Simulation summary

We ran rev-vdW-DF2 on the reaction N2O* → NO* + N* on Ir(111) precovered with 7.8 Cl per nm² (1.03 nm² cell) (remark: the search may have missed a lower arrangement of the layer; an earlier saddle may be higher) and found that its N–N separation in the transition state of the bond undergoing scission is 1.96 angstrom, its magnitude of the TS imaginary frequency with the slab atoms held fixed is 29 cm⁻¹, its net atomic Bader charges summed over the adsorbate in the transition state is -0.49 e and its E_ZPE(TS) − E_ZPE(IS) is -0.04 eV.
We ran rev-vdW-DF2 on the reaction N2O* → NO* + N* on Mo(110) precovered with 8.9 Cl per nm² (1.12 nm² cell) (remark: the layer rearranges into a higher form than its reference, and a lower one may exist) and found that its N–N separation in the transition state of the bond undergoing scission is 1.85 angstrom, its magnitude of the TS imaginary frequency with the slab atoms held fixed is 245 cm⁻¹, its net atomic Bader charges summed over the adsorbate in the transition state is -1.38 e and its E_ZPE(TS) − E_ZPE(IS) is -0.05 eV.